Calculated properties

orthorhombic Al6Pt5Sr3 [#59] was studied in r2SCAN, where its volume equals 20.6 Å³ per atom.